Simulation summary

Crystal, Case, Method, Remark, Result
clean Si(111)-2×2 with adatoms, "band of the bend of SiH bonded to four Si (2 modes per cell) at the reacting site after the step SiH3CH3(g) → SiH2CH3* + H* (at an adatom and the nearest rest atom (bare Si and bare Si)), supercell cross-section 1.5 nm²", DFT-PBEsol, the product may have lower forms, harmonic wavenumber (intensity-weighted mean) 542 cm-1
amorphous SiO2 slab bearing 4.1 OH per square nanometer of surface, "band of the bend of OH bonded to Si (mixed with the Si-O stretch of OH bonded to Si; motion of the slab's own bonds; the higher in wavenumber of 2 such; one mode per cell) at the reacting site before the step O-H* + Si2Cl6 → O-Si(SiCl3)Cl2* + HCl (SiCl3 = trichlorosilyl), supercell cross-section 1.5 nm²", DFT-PBEsol, "such values missed their lab check in r2SCAN+rVV10; one small patch, and a learned potential made the glass; less sure, as it couples to atoms that were held", harmonic wavenumber 852 cm-1